Computed values

Ba2FeTaO6 (space group P4/mmm) by WC (remark: doubtful) -> formation enthalpy -2.65 eV atom⁻¹
InB₃N₂P₂ (space group Cm) by DFT-PBEsol -> formation enthalpy -0.07 eV atom⁻¹
PbGeSi₆C₆Sn₂ (space group Pm) by DFT (r2SCAN) -> formation enthalpy 0.36 eV atom⁻¹
Si₂As₃PO₁₄ (space group P1) by DFT-PBE (remark: doubtful: it includes the strain energy of another functional's geometry) -> formation enthalpy -1.55 eV atom⁻¹
Cs₅Sr₂Sb₃ (space group I4/mmm) by DFT-PBEsol -> formation enthalpy -0.60 eV atom⁻¹
TiZrPTe₂ (space group R3m), two-dimensional (2D) nanosheet, 1 layer thick by DFT (LDA) -> formation enthalpy -1.06 eV atom⁻¹
HfZrTaNb₂N₅ (space group Imm2) by DFT (LDA) (remark: doubtful: it includes the strain energy of another functional's geometry) -> formation enthalpy -1.94 eV atom⁻¹
RuIr (space group R-3m) by DFT (LDA) (remark: doubtful: it includes the strain energy of another functional's geometry) -> formation enthalpy 0.00 eV atom⁻¹